First-principles data

Within rev-vdW-DF2, the (100) face of pentamolybdenum trisilicide (Mo₅Si₃) (I4/mcm) (outer planes as cut: Mo2/Mo2Si2/Mo2/Si2 at depths of 0.0/0.7/1.5/2.4 Å, axes: 9.7 × 9.7 × 4.9 Å) (remark: not checked against measurements) is found to have a surface energy per unit area (at mid-range chemical potentials) of 3.11 J/m², a surface energy per unit area (Si-poor limit) of 3.09 J/m² and a surface energy per unit area (Si-rich limit) of 3.14 J/m².